HSE06 hybrid DFT predicts that the (011) surface plane of PbAsF₇ (P-1, No. 2) (top layer PbF, then F, from the bulk band edges) has a conduction band minimum below the vacuum level of 2.9 eV.
HSE06 hybrid DFT gives the vacancy-Si pair (V_In–Si_Ga) in CuAu-type In₀.₅Ga₀.₅As (an ordered alloy) (remark: Si_Ga–v_In(-2) can rearrange into a lower defect; Si_Ga–v_In can rearrange into a lower defect; shallow levels aren't counted) a most negative stable charge state of -2 e.